Simulation summary

## SnSi2Ge3 (I-4m2)
PBEsol results
remark: without LO-TO splitting
highest zone-center phonon frequency: 383 cm⁻¹

## SnZnO2 (No. 156)
PBE+D3(BJ) results
remark: doubtful: the gap is so narrow that the bands may be crossed or inverted
calculated band gap: 0.04 eV